Formula & Symmetry & Theory & Result \\
\hline
NaPd2PtO6 & Cmmm & r2SCAN & volume 11.3 Å³ per atom \\
B4CaTa & No. 191 & the bands' velocities (r2SCAN, with PBEsol's spin-orbit correction) & plasma energy in r2SCAN, with any correction for spin-orbit coupling 4.54 eV \\
Sr3Bi2O6 & R3c & r2SCANh & energy of formation -2.10 eV per atom \\
GeS2Te & No. 57 & r2SCAN+rVV10 & contrast of the reflectance between polarisations at 555 nm 42 points \\